DFT results

- RuBe4Cd3Sn8P16 (P1): r2SCANh calculated bandgap energy 0.61 eV